1. La2CP3 (space group Imm2), on the lattice of La2B3C: MS0 computed band gap 0.00 eV
2. As<sub>2</sub>GaIn<sub>3</sub>P<sub>2</sub> (space group Amm2): GGA-PBEsol formation energy -0.22 eV/atom
3. elpasolite Cl<sub>6</sub>Cs<sub>2</sub>LiLu: LDA computed band gap 5.05 eV
4. K<sub>2</sub>PtS<sub>2</sub> (space group Immm): GGA-PBEsol (remark: doubtful) hole mass (harmonic mean over directions) 1.477 m_e
5. BeHgS2 (space group P-4m2): PET-MAD-S 1.6 (machine-learned potential) (remark: without LO-TO splitting) highest zone-center phonon frequency 548 cm-1
6. ScAl5N6 (space group P-4m2): GGA-PBEsol static dielectric constant 9.4
7. Ag<sub>2</sub>PbTe<sub>4</sub>Zn (space group I-42m), at 4 gigapascals: GGA-PBEsol lowest optical phonon at the zone centre (negative if imaginary) 15.35 cm⁻¹
8. BaPd<sub>2</sub>Zn (space group R-3m): r²SCAN density 7.376 g/cm³, mean distance to the nearest neighbour 2.759 Å, lattice constant a 4.449 Å, mean distance from the Zn site to its 6 nearest neighbours 2.612 Å
9. P<sub>3</sub>SbSiSnZn<sub>2</sub> (space group P1): HSE computed band gap 1.40 eV
10. Al<sub>2</sub>GaInN<sub>4</sub> (space group I-42m), under biaxial strain of +2.4% in the (001) plane, other dimensions fixed: r²SCAN mean distance to the nearest neighbour 1.975 Å, shortest distance from Al to its first shell of neighbours 1.942 Å, longest distance from Al to its first shell of neighbours 1.942 Å
11. Pt<sub>3</sub>V<sub>2</sub>Zn (space group P4/mmm), -1.5% axial strain in the [001] direction: SevenNet-l3i5 (machine-learned potential) (remark: without LO-TO splitting) highest zone-center phonon frequency 274 cm-1
12. LaNaO<sub>4</sub>V (space group P4/nmm): r²SCAN (remark: not the ground state; without LO-TO splitting) highest zone-center phonon frequency 960 cm-1